| Formula | Symmetry | System | Functional | Remark | Result |
|---|---|---|---|---|---|
| reaction Si2H6* → SiH3SiH2* + H* on Si-terminated C54-TiSi2(111) precovered with 3.9 (Cp) per nm² | - | simulation cell of 1.82 nm² in the surface plane | r²SCAN+rVV10//rev-vdW-DF2 | the same calculation in rev-vdW-DF2 missed its lab check on clean surfaces' barriers; the layer has a lower arrangement that the search missed; the saddle has no imaginary mode on a rigid slab; getting through the layer probably has a higher barrier; it binds differently on the clean surface; the clean surface's cell may differ in width | energy of the transition state less that on the clean surface, both relative to the gas 0.95 eV |
| hexagonal La2O3 | No. 164 | Fe(La) center, total spin moment of 6 μB in the +3 charge state and 7 μB in the +2 charge state, with a metastable structure in the +3 charge state | HSE06 | the same atoms are lower as another defect; may be a broken-symmetry spin state; the host also self-traps holes; from an extrapolated curve; such barriers missed their lab check, and real ones can be far lower | Marcus capture barrier (hole capture at charge +2) 0.08 eV |
| elementary step *AlH2(N(CH3)2) → *AlH2 + *N(CH3)2 on the Al termination of NiAl(100) | - | - | harmonic transition-state theory on optB88-vdW//rev-vdW-DF2 | the same calculation in rev-vdW-DF2 missed its lab check on barriers | log10 of the forward rate constant in s⁻¹ (200 °C) 4.7; log10 of the forward rate constant in s⁻¹ (300 °C) 6.3; log10 of the forward rate constant in s⁻¹ (400 °C) 7.4; log10 of the backward rate constant in s⁻¹ (300 °C, per site at unit coverages) 5.5; log10 of the reaction probability per collision from the gas (300 °C) 0.0 |
| BH3* dissociation to BH2* + H* on (CH3)3CN/Mo(321) with 3.0 (CH3)3CN species/nm² | - | simulation cell of 1.67 nm² in the surface plane | harmonic transition-state theory on r²SCAN+rVV10//rev-vdW-DF2 | the same calculation in rev-vdW-DF2 missed its lab check on clean surfaces' barriers; the layer has a lower arrangement that the search missed; counts from the reactant's rearranged layer; the search may have missed a lower arrangement of the layer; any barrier to entering the layer is left out | log10 of the reaction probability per collision from the gas (300 °C, if the layer doesn't block it) 0.0 |
| initially clean Si(100)-p(2×2) (asymmetric dimers) with 0.8 HBr/nm² added | - | recoil ejection of SiH from the surface, single trajectory, recoil energy 8.174 eV, whole SiH group kicked along the outward surface normal, 3 Si–Si bonds to the surface, group's Si atom 2.02 Å below the topmost atom, 1.18 nm² cell, 0 K | r²SCAN molecular dynamics | - | rise of the SiH (at 7.47 fs) 0.54 Å; rise of the SiH (at 15.62 fs) 1.05 Å; rise of the SiH (at 26.1 fs) 1.56 Å; rise of the SiH (at 39.28 fs) 2.04 Å; rise of the SiH (at 56.06 fs) 2.52 Å; rise of the SiH (at 76.09 fs) 3.00 Å |
| beta-Ga2O3 | No. 12 | Ta(Ga) center, Ga site in a shell of 6 O, mean radius 2.00 Å, charge states +2 and +1 with net moments of 0 μB and 1 μB respectively | r2SCAN | one charge would lose its carrier to a band; the host also self-traps holes; from an extrapolated curve; such barriers missed their lab check, and real ones can be far lower | Marcus capture barrier (hole capture at charge +1) 1.37 eV |
| Ge(100)-(2×1):SH,H (one SH and one H per dimer, same-side SH ordering along the row) | - | recoil ejection of H from the surface, T = 0 K, cell area A = 1.28 nm², outward recoil ⊥ surface, outermost H bound to 1 surface S | r2SCAN | - | length of its H-S bond to the surface (before the kick) 1.35 Å; Bader charge of the kicked H (before the kick) 0.02 e; mean Bader charge of the S bonded to it (before the kick) -0.38 e |
| corundum (Al2O3) | - | Cu(i)–Ga(Al) center, charge 0, spin 1/2, about C3 symmetry, nucleus: Cu with 1 Ga at 2.10 Å, 6 O at 2.12 to 2.17 Å and 1 Al at 2.28 Å, part of the defect, 2.1 Å from the atom with the most spin | r²SCAN on HSE06 geometries | transition-metal guests' couplings missed their lab check; this charge is never the stable one; the orbital term is left out, and may be large | axial ⁶³Cu hyperfine coupling b (A∥ = a + 2b) 81.3 MHz |
| gas-phase protolysis SiH(N(CH3)2)3 + HI → SiI(N(CH3)2)3 + H2 | - | - | ωB97M-V//ωB97X-D3(BJ) | - | Eckart tunneling factor at the highest transition state (100 °C) 1.2; Eckart tunneling factor at the highest transition state (200 °C) 1.1; Eckart tunneling factor at the highest transition state (300 °C) 1.1; Eckart tunneling factor at the highest transition state (400 °C) 1 |
| F absorbed interstitially below the ferromagnetic Ni(111) surface | - | least strongly bound atom of the F adlayer (10.5 nm⁻², 5 per cell), lowest-energy site at a depth of up to 2.15 Å, other adatoms remaining on the surface | rev-vdW-DF2 | - | height of F above the clean surface's top atoms 0.02 Å; distance from F to the nearest Ni 1.89 Å; distance from F to the nearest other F of the layer 3.67 Å; Bader charge of F -0.70 e; change in the slab's magnetic moment 1.0 μB |
| reaction Ru(CH3)Cp(CO)2* → Ru(CH3)Cp(CO)* + CO* on Ru(0001) precovered with 7.5 CO per nm² | - | simulation cell of 1.59 nm² in the surface plane | harmonic transition-state theory on RPBE//rev-vdW-DF2 | may be too fast, as any rise to the separated fragments isn't counted; the reactant is unbound in this method, so this means little | log10 of the forward rate constant in s⁻¹ (200 °C) 10.3; log10 of the forward rate constant in s⁻¹ (300 °C) 10.7; log10 of the forward rate constant in s⁻¹ (400 °C) 11.1 |
| Pd(001)/wz-Al0.67Sc0.33N(0001)/Pd(001) heterostructure under short-circuit conditions | - | sharp-interface monodomain model, 8 cation planes, ordered supercell with zigzag minority-cation chains, Pd (fcc, Fm-3m) strained to the film's in-plane cell | RPBE on r²SCAN+rVV10 geometries | the same calculation in r2SCAN+rVV10 missed its lab check; the electrode is strained by up to 6.7%; an electrode reconstructed; includes any change in the interface's bonding | change in the electron barrier on polarization switching (pointing away from the electrode minus toward it) 0.51 eV |
| initially bare Au(111), after adsorbing 6.9 F per nm² | - | removal of one surface atom as AuF3(g), 0.87 nm² cell | r²SCAN+rVV10 | not checked against measurements; a rebuilt layer, which a real surface needn't reach; an upper bound | removal energy (at the easiest site found, with any ligands taken from the surface) 3.53 eV |
| freestanding TiO2 thin film with (110) surfaces and 4 cation layers derived from the orthorhombic α-PbO2-type structure (Pbcn) | - | indexed with a = 4.5 Å, b = 5.5 Å, c = 4.9 Å, coverage of 2 H2O per 35 Å² on each surface | one-shot HSE06 on r²SCAN+rVV10 orbitals and geometries | not checked against measurements; sensitive to the arrangement of H; one-shot gaps come out too wide in this compound; the k-mesh can miss a band edge | electron affinity (from the bulk band edge, mean of both faces) 3.90 eV |
| Zr–O bond cleavage in Zr(OH)3-OZr(OH)3 (a cluster model of ZrO2) by HF in aqueous solution | - | plus 6 explicit H2O, etchant conc. 1 M, route beginning with attachment of the incoming group to the metal | ωB97M-V/C-PCM//B3LYP-D4 | this method missed its lab check; the vibrations don't confirm a saddle; includes the metal's uptake of water; the metal may hold too few waters; forms with a further bridge, which can be much lower, were left out | Gibbs energy of the fourth transition state relative to the separated reactants (Zr-O breaks, 25 °C) -126.4 kJ/mol |
| an O vacancy near the interface of Al2O3 on As-terminated GaAs(001) | - | 2.2 Å into the amorphous Al2O3 from interface 1, the upper As-terminated (001) face of GaAs against Al2O3, at a site bonded to 4 Al | HSE06 | one site in one model; a metastable level; includes a wider rearrangement of the stack; not converged with the cell's size; this method missed its lab check | transition level above valence band of GaAs (+1/0) 0.24 eV; transition level below conduction band of GaAs (+1/0) 1.01 eV; transition level above valence band of amorphous Al2O3 (+1/0) 4.19 eV; transition level below conduction band of amorphous Al2O3 (+1/0) 1.24 eV |
| amorphous Ga-Zn-O with Ga:Zn = 2:1 | - | O atom (bonded to 2 Ga and 1 Zn at 1.82 to 1.97 Å), sample 5, generated by quenching, no defect introduced | r²SCAN with semicore states | such values missed their lab check; a learned potential made the glass | quadrupole coupling C_Q of ¹⁷O 3.80 MHz |
| clean monoclinic HfO2(-111) surface | - | C atom (in C4H10N; bonded to 3 H and C; one of 2 alike) of the adsorbed product of the step SiH2(NEt2)2 → SiH2(NEt2)* + NEt2*, adsorbed at an areal density of 0.76/nm² | r²SCAN ΔSCF on r²SCAN+rVV10 geometries | not checked against measurements; the product may have lower forms | core-level C 1s binding-energy shift (relative to C bonded to 3 H and C in gaseous SiH2(NEt2)2) -0.75 eV; initial-state part of the C 1s shift (relative to C bonded to 3 H and C in gaseous SiH2(NEt2)2) 0.31 eV; final-state (screening) part of the C 1s shift (relative to C bonded to 3 H and C in gaseous SiH2(NEt2)2) -1.06 eV |
| amorphous In-Zn oxide (In:Zn = 5:1) | - | O atom (bonded to 4 In; 3.71 Å from the defect) at an O vacancy (charge 0; the missing O was bonded to 2 In and 1 Zn; nearest metals In at 1.2 Å, In at 2.1 Å, Zn at 2.2 Å, Zn at 3.1 Å and In at 3.4 Å) | HSE06 on r²SCAN geometries | such values missed their lab check; a learned potential made the glass | quadrupole coupling C_Q of ¹⁷O 3.76 MHz |
| amorphous InGaZnO_x (In/Ga/Zn molar ratio 1/2/1) | - | O atom (bonded to 2 Ga and 2 Zn; 2.80 Å from the defect) at interstitial H (charge -1; as H on metal; nearest metals Ga at 1.6 Å, Ga at 2.7 Å, Ga at 2.9 Å, Zn at 3.2 Å and Zn at 3.4 Å) | HSE06 on r²SCAN geometries | such values missed their lab check; a learned potential made the glass; usually not the lowest form at this charge | quadrupole coupling C_Q of ¹⁷O 1.80 MHz |
| C-type Sc2O3 | - | Au(i) center | r2SCAN | - | Bader charge of the Au atom (defect charge +5) 1.46 e; Bader charge of the Au atom (defect charge +4) 1.21 e; Bader charge of the Au atom (defect charge +2) 0.66 e; Bader charge of the Au atom (defect charge +1) 0.35 e; Bader charge of the Au atom (defect charge -1) -0.57 e |
| zinc substituting for aluminum near the interface of amorphous Al2O3 on amorphous InGa3Zn2O8 | - | 2.0 Å from interface 2 in a-Al2O3, coordinated by 4 O | TASK | one site in one model; one charge is only metastable; involves a charge at which the stack's own anions bond to each other; not converged with the cell's size; the same calculation in HSE06 missed its lab check | transition level above valence band of amorphous InGa3Zn2O8 (+1/0) 0.22 eV |
| GaN(10-10) slab with a single H adsorbed on every top-layer N and a single NH2 on every top-layer Ga | - | band of the Ga-N stretch of NH2 bonded to Ga (mixed with the antisymmetric Ga-N stretch of NH bonded to three Ga; 6 modes per cell), lateral cell size 1.0 nm² | rev-vdW-DF2 | - | harmonic wavenumber (intensity-weighted mean) 593 cm-1 |
| VSi2 | P6222 | antisite disorder, long-range order parameter 0.76, where 1 is ordered and 0 random, begun with parallel moments | r²SCAN on PBEsol geometries | this functional tends to overestimate metals' moments | mean size of an atom's magnetic moment 0.02 μB; largest size of an atom's magnetic moment 0.82 μB |